When the etch step (*O)2SiF2 + HCl(g) + NH3(g) → (*O)SiClF2 + *OH + NH3(g) (HCl breaking the Si-O back bond, with NH3 as the proton's relay) on hydroxylated α-quartz SiO₂(0001) (9.7 geminal silanols/nm²) (1.44 nm² cell) is calculated with r2SCAN+rVV10, the zero-point contribution to ΔE_rxn from separated reactants to separated products is 0.13 eV.
When the reaction Si-C + CH3OH → Si-OCH3 + H-C of one molecule with one Si-C bond in hydrogenated a-SiC containing 42 atom % H (Si₄₀C₄₄H₆₀ supercell) (at one 1.89 Å bond picked as typical, with the attacked Si bonded to 4 C, and the leaving C to 2 H and 2 Si at angles of 105°, 107° and 115° to the bond) is calculated with r2SCAN+rVV10 (remark: the glass is a bond-switching model; other bonds change too), the zero-point energy correction to the reaction energy (relative to the free gas and the empty glass) is 0.10 eV.
When the reaction Si-O + H2 → Si-H + H-O of one molecule with one Si-O bond in glassy Zn₂SiO₄ (at one 1.61 Å bond picked as typical, with the attacked Si bonded to 4 O, and the leaving O to 1 Si and 2 Zn at angles of 118° and 148° to the bond) is calculated with r2SCAN+rVV10 (remark: a learned potential made the glass; reducing the cations instead may be far more favourable; the attacked bond doesn't fully break), the zero-point energy correction to the reaction energy (relative to the free gas and the empty glass) is 0.26 eV.
We ran r2SCAN+rVV10 on the etch step (*As)2(*AsH)GaF → the surface without it + GaF(g) (GaF leaving; once the site has reacted with 1 HF) on pristine GaAs(110) (1.35 nm² cell) and found that its ZPE correction to ΔE to the separated products is -0.07 eV.
We ran r2SCAN+rVV10 on the etch step (*Si)2SnCl2 + Cl2(g) → (*Si)SnCl3 + *SiCl (Cl2 breaking the Sn-Si back bond; once the site has reacted with 1 Cl2; Sn in place of the reacting Si atom) on Cl/Si(100)-(2×1) with Cl-Si-Si-Cl dimers (1.18 nm² cell) (remark: includes the strain of a crowded layer; other bonds change too) and found that its ZPE correction to the reaction energy (separated reactants → product) is 0.04 eV.
When the etch step H(g) → H (on the site's own Ge), with the surface's Ge-Ge (the named bond) parted (the first reaction of H• near the Ge-Ge back bond of (*Ge)2GeH2; once the site has reacted with 1 H2) on Ge(111) surface with each topmost Ge atom bonded to one H atom (1.25 nm² cell) is calculated with r2SCAN+rVV10, the ZPE correction to the reaction energy (separated reactants → product) is 0.19 eV.
When the reaction La-O + HF → La-F + H-O of one molecule with one La-O bond in glassy La₂Hf₂O₇ (at one 2.43 Å bond picked for a low transition state, with the attacked La bonded to 5 O, and the leaving O to 1 Hf and 2 La at angles of 118° and 129° to the bond) is calculated with r2SCAN+rVV10 (remark: a learned potential made the glass; other bonds change too; the molecule falls apart with no barrier; the attacked bond doesn't fully break), the zero-point energy correction to the reaction energy (relative to the free gas and the empty glass) is 0.07 eV.
We ran r2SCAN+rVV10 on the reaction AsH3(g) → AsH2* + H* (dissociative adsorption; AsH2 goes to the As atom and H to the Si atom) at the two atoms of one dimer (bare Si and bare As) on adsorbate-free Si(001)-(2×1) (2.36 nm² cell) and found that its zero-point energy correction to the reaction energy from the separated reactants to the product is 0.06 eV.
We ran r2SCAN+rVV10 on the etch step *YBr + HBr(g) → *YBr-Br + H (on 1 O) (HBr splitting its H-Br bond; once the site has reacted with 1 HBr) on adsorbate-free bixbyite Y₂O₃(111) (1.94 nm² cell) and found that its ZPE correction to the reaction energy (separated reactants → product) is 0.15 eV.
We ran r2SCAN+rVV10 on the etch step (*Ge)(*GeF)(*Si)SiF → the surface without it + SiF2(g) (SiF2 leaving, with its neighbour's F; once the site has reacted with 1 F2) on clean Si₀.₅Ge₀.₅(100) p(2×2) with asymmetric dimers (1.22 nm² cell) (remark: for the first to leave a perfect terrace; one random arrangement of the alloy) and found that its ZPE correction to ΔE to the separated products is -0.09 eV.
We ran r2SCAN+rVV10 on the ligand transfer F* + SiCl4 → Cl* + SiFCl3, which hands Cl to the added Zr atom (originally bonded to 6 F; already with 2 Cl in place of as many F) on β-ZrF₄(100) bearing one additional ZrF₄ unit (1.54 nm² cell) (remark: the product has a lower form) and found that its zero-point vibrational energy correction to the overall reaction energy, separated reactants to separated products is 0.00 eV.
When the reaction Te-O + NH3 → Te-NH2 + H-O of one molecule with one Te-O bond in glassy TeO₂ (at one 1.99 Å bond picked as typical, with the attacked Te bonded to 4 O, and the leaving O to 2 Te at an angle of 123° to the bond) is calculated with r2SCAN+rVV10 (remark: a learned potential made the glass; other bonds change too; the attacked bond doesn't fully break), the zero-point energy correction to the reaction energy (relative to the free gas and the empty glass) is 0.10 eV.
When the etch step HF(g) → F (on 1 Al) + H (on 1 O) (HF splitting its H-F bond, starting over Al and O) on hydroxylated α-Al₂O₃(1-102) with surface densities of 4.1 nm⁻² terminal OH and 4.1 nm⁻² bridging OH (1.22 nm² cell) is calculated with r2SCAN+rVV10, the ZPE correction to the reaction energy (separated reactants → product) is 0.12 eV.
We ran r2SCAN+rVV10 on the reaction AsH2* → AsH* + H* (decomposition of an adsorbed fragment; the group's H moves to a surface P atom that is three or more bonds from its site, and its As atom bonds to a surface P atom that is three or more bonds from its site) at two bonded surface atoms (Ga-AsH2 and P-H) on GaP(110) slab, otherwise clean (1.25 nm² cell) and found that its zero-point correction to the reaction energy is 0.00 eV.
When the etch step *Ga + *NH2 + HF(g) + HF(g) → *Ga-F + HF(g) + NH3(g) (HF turning NH2 into NH3, with a second HF as the proton's relay) on NH₂- and H-covered (10-10) face of GaN (one NH₂ on each topmost gallium, one H on each topmost nitrogen) (0.99 nm² cell) is calculated with r2SCAN+rVV10, the zero-point contribution to ΔE_rxn from separated reactants to separated products is 0.02 eV.
When the reaction Si-Si + NH3 → Si-NH2 + H-Si of one molecule with one Si-Si bond in amorphous SiO_x (x = 1.75) in a supercell of composition Si₄₀O₇₀ (at one 2.31 Å bond picked as typical, with the attacked Si bonded to 3 O and 1 Si, and the leaving Si to 3 O and 1 Si at angles of 104°, 112° and 113° to the bond) is calculated with r2SCAN+rVV10 (remark: the glass is a bond-switching model), the zero-point energy correction to the reaction energy (relative to the free gas and the empty glass) is 0.07 eV.